Cr3S4-type tricobalt tetraselenide / r2SCAN+SOC / computed E_gap 0.0 eV